DFT results

We ran DFT (r2SCAN) on Pb2CuIn3S7 [P-1] (no spin) and found that its D_calc is 6.06 g/cm3 and its crystal binding energy relative to isolated atoms is 3.52 eV atom⁻¹. When NaBi2 [No. 123] is calculated with r²SCAN+rVV10, the D_calc is 8.10 g/cm3, the formation energy ΔEcp relative to the most competing phases is 79 meV per atom, the crystal binding energy relative to isolated atoms is 2.25 eV atom⁻¹ and the DOS at the Fermi level is 0.43 per eV per atom. When CsY2S3 [No. 164] is calculated with DFT (r2SCAN), the D_calc is 4.31 g/cm3, the formation energy ΔEcp relative to the most competing phases is 11 meV per atom, the crystal binding energy relative to isolated atoms is 5.14 eV atom⁻¹ and the DOS at the Fermi level is 0.24 per eV per atom. We ran DFT (r2SCAN) on CsKO [No. 14] and found that its D_calc is 3.74 g/cm3, its formation energy ΔEcp relative to the most competing phases is 50 meV per atom and its crystal binding energy relative to isolated atoms is 2.55 eV atom⁻¹. When KTiO2F [No. 63] is calculated with r²SCAN+rVV10, the D_calc is 3.47 g/cm3 and the crystal binding energy relative to isolated atoms is 5.66 eV atom⁻¹. In experiments on KTiO2F (cubic perovskite, Pm-3m), the density is 3.68 g/cm³ (X-ray density). When CsScSe2 [No. 166] is calculated with r²SCAN+rVV10, the D_calc is 4.85 g/cm3, the formation energy ΔEcp relative to the most competing phases is -28 meV per atom and the crystal binding energy relative to isolated atoms is 4.46 eV atom⁻¹. We ran DFT (PBEsol) on YTiO3Cl [C2/m] and found that its D_calc is 4.17 g/cm3. We ran DFT (r2SCAN) on SnWO4 [No. 52] and found that its D_calc is 7.36 g/cm3, its formation energy ΔEcp relative to the most competing phases is 2 meV per atom and its crystal binding energy relative to isolated atoms is 5.79 eV atom⁻¹. When Ba3Ga2N4 [No. 52] is calculated with DFT (r2SCAN), the D_calc is 6.15 g/cm3, the formation energy ΔEcp relative to the most competing phases is -21 meV per atom and the crystal binding energy relative to isolated atoms is 4.16 eV atom⁻¹. In the lab, Ba3Ga2N4 (Pnna) shows a density of 6.148 g/cm³ (orthorhombic, calculated from X-ray cell). When Sc2CoIn [No. 123] is calculated with DFT (r2SCAN), the D_calc is 5.73 g/cm3, the formation energy ΔEcp relative to the most competing phases is -12 meV per atom, the crystal binding energy relative to isolated atoms is 4.26 eV atom⁻¹ and the DOS at the Fermi level is 0.44 per eV per atom. When Cs2OsO4F2 [Cmc21] is calculated with DFT (r2SCAN), the D_calc is 5.24 g/cm3, the formation energy ΔEcp relative to the most competing phases is -73 meV per atom and the crystal binding energy relative to isolated atoms is 4.42 eV atom⁻¹. When MgInCl3 [No. 221] is calculated with r²SCAN+rVV10, the D_calc is 3.38 g/cm3, the formation energy ΔEcp relative to the most competing phases is 24 meV per atom and the crystal binding energy relative to isolated atoms is 3.40 eV atom⁻¹. When BaIrSb [No. 109] is calculated with DFT (r2SCAN), the D_calc is 8.75 g/cm3, the formation energy ΔEcp relative to the most competing phases is 178 meV per atom, the crystal binding energy relative to isolated atoms is 4.56 eV atom⁻¹ and the DOS at the Fermi level is 0.44 per eV per atom. We ran r²SCAN+rVV10 on LaScSb [I4/mmm] and found that its D_calc is 5.91 g/cm3, its formation energy ΔEcp relative to the most competing phases is -33 meV per atom and its crystal binding energy relative to isolated atoms is 4.79 eV atom⁻¹. We ran r²SCAN+rVV10 on Sr3As8P6 [No. 14] and found that its D_calc is 4.10 g/cm3 and its crystal binding energy relative to isolated atoms is 3.56 eV atom⁻¹. When LaCd [No. 51] is calculated with DFT (r2SCAN), the D_calc is 6.96 g/cm3, the formation energy ΔEcp relative to the most competing phases is -32 meV per atom and the DOS at the Fermi level is 0.99 per eV per atom. When CsBr2Cl [No. 26] is calculated with r²SCAN+rVV10, the D_calc is 3.74 g/cm3, the formation energy ΔEcp relative to the most competing phases is 34 meV per atom and the crystal binding energy relative to isolated atoms is 2.46 eV atom⁻¹. When TaTc2Ga [Fm-3m] is calculated with DFT (PBEsol), the D_calc is 12.51 g/cm3 and the DOS at the Fermi level is 1.09 per eV per atom. When CsAgF4 [I-4m2] is calculated with DFT (r2SCAN), the D_calc is 3.20 g/cm3, the formation energy ΔEcp relative to the most competing phases is 87 meV per atom and the crystal binding energy relative to isolated atoms is 3.02 eV atom⁻¹. We ran DFT (PBEsol) on AcB6 [No. 221] and found that its D_calc is 6.65 g/cm3 and its DOS at the Fermi level is 0.10 per eV per atom. We ran DFT (r2SCAN) on MgIr2Al [No. 225] and found that its D_calc is 13.02 g/cm3, its formation energy ΔEcp relative to the most competing phases is -2 meV per atom, its crystal binding energy relative to isolated atoms is 5.65 eV atom⁻¹ and its DOS at the Fermi level is 0.23 per eV per atom. We ran DFT (r2SCAN) on L21 Fe2CoSi and found that its D_calc is 7.39 g/cm3, its formation energy ΔEcp relative to the most competing phases is 181 meV per atom, its crystal binding energy relative to isolated atoms is 4.82 eV atom⁻¹ and its DOS at the Fermi level is 0.67 per eV per atom. We ran DFT (r2SCAN) on AlBO3 [No. 44] and found that its D_calc is 2.25 g/cm3 and its formation energy ΔEcp relative to the most competing phases is 167 meV per atom. When TeO2 [No. 43] is calculated with DFT (r2SCAN), the D_calc is 5.53 g/cm3, the formation energy ΔEcp relative to the most competing phases is 14 meV per atom and the crystal binding energy relative to isolated atoms is 3.69 eV atom⁻¹. Experiment gives TeO2 (P41212) a cohesive energy of 3.57 eV per atom (heats of formation). Experiment gives TeO2 (α (paratellurite), P41212) a density of 6 g/cm³ (single crystal). We ran DFT (r2SCAN) on Rb2Au3 [No. 71] and found that its D_calc is 8.68 g/cm3, its formation energy ΔEcp relative to the most competing phases is -23 meV per atom, its crystal binding energy relative to isolated atoms is 2.69 eV atom⁻¹ and its DOS at the Fermi level is 0.19 per eV per atom. When MgThN2 [P63/mmc] is calculated with DFT (r2SCAN), the D_calc is 8.45 g/cm3 and the crystal binding energy relative to isolated atoms is 5.57 eV atom⁻¹. When SrBi2Sb2O9 [No. 139] is calculated with DFT (r2SCAN), the D_calc is 7.96 g/cm3, the formation energy ΔEcp relative to the most competing phases is 57 meV per atom and the crystal binding energy relative to isolated atoms is 4.39 eV atom⁻¹. We ran DFT (r2SCAN) on TiWC2 [No. 194] and found that its D_calc is 10.08 g/cm3, its crystal binding energy relative to isolated atoms is 7.35 eV atom⁻¹ and its DOS at the Fermi level is 0.09 per eV per atom. We ran DFT (r2SCAN) on Cs2CdTiSe4 [Fddd] and found that its D_calc is 4.20 g/cm3, its formation energy ΔEcp relative to the most competing phases is -18 meV per atom and its crystal binding energy relative to isolated atoms is 3.49 eV atom⁻¹. When MnF4 [No. 96] is calculated with r²SCAN+U, the D_calc is 1.87 g/cm3 and the formation energy ΔEcp relative to the most competing phases is 23 meV per atom. We ran DFT (r2SCAN) on Ti4Rh3 [R-3] and found that its D_calc is 8.01 g/cm3, its formation energy ΔEcp relative to the most competing phases is 37 meV per atom, its crystal binding energy relative to isolated atoms is 5.72 eV atom⁻¹ and its DOS at the Fermi level is 0.90 per eV per atom. We ran r²SCAN+rVV10 on Bi3O2S2Cl [No. 129] and found that its D_calc is 7.68 g/cm3, its formation energy ΔEcp relative to the most competing phases is 1 meV per atom and its crystal binding energy relative to isolated atoms is 3.66 eV atom⁻¹.